Crystal & Space group & Method & Remark & Enthalpy of mixing ΔH$_{mix}$ from the Fm$\bar{3}$m end members SrO and CaO [meV/atom] \\
\hline
SrCa3O4 & Pm-3m & TPSS & - & 43.33 \\
Sr3CaO4 & Pm-3m & PBE & doubtful: it includes the strain energy of another functional's geometry & 33.48 \\